Simulation summary

clean α-Al2O3(0001) surface, surface O atom (bonded to 3 Al, and to Sn of the adsorbate; 0.1 Å below the adsorbate-free surface's top heavy atom; one of 3 alike) beside reacted SnCl4 (split into Cl3Sn (on Al and O) and Cl (on Al)), coverage 0.73 per nm² by HSE06 ΔSCF on r2SCAN+rVV10 geometries (remark: its lab check passed, but had no case like this; other products may be lower) => O 1s core-level binding energy (CLBE, from the surface's pre-adsorption vacuum level, aligned to one measured peak) 536.88 eV, O 1s chemical shift referenced to the substrate's own O 1s line 1.64 eV